Calculated properties

[PBEsol] ferroelectric LiNbO3 (R3c), neutral Li vacancy, 40-atom cell, from the pure elements (remark: doubtful: it includes the strain energy of another functional's geometry): energy of formation = 5.18 eV